DFT results

hybrid DFT (HSE06) predicts that TiGeO4 in No. 119 has a lattice constant a of 3.691 Å, a lattice constant c of 9.598 Å, a density of 4.685 g/cm³ and a mean distance to the nearest neighbour of 1.891 Å. hybrid DFT (HSE06) gives ScRuSn5 in No. 123 a bulk modulus of 85 GPa. DFT (PBEsol) gives KInAs in No. 12 (on the lattice of RbInAs) a bulk modulus of 18 GPa. DFT (r2SCAN) gives RaSnH6 in R-3 a mean electron mass of 0.28 m_e.